Computed values

[r2SCAN+rVV10] Tl15Sr16AuBr32Cl16 (P1): ΔEf = -1.92 eV per atom
[r2SCAN] Os4ZnGa6Si (P2): atomic volume = 13.9 Å³ per atom